formula	space group	case	theory	mean nearest-neighbor separation [Å]	minimum first-shell distance around Ta [Å]	distance from tantalum to the furthest atom in its first coordination sphere [Å]
rhombohedral TaBiCs₄Cl₁₂	R3̄m, #166	+1% biaxial strain in the (0001) plane, other dimensions held	GGA-PBE	2.772	2.375	2.375